First-principles data

Formula; Space group; Case; Functional; Vacuum work function [eV]
CaPtZn2; Pnma; (101) surface; r2SCAN; 2.38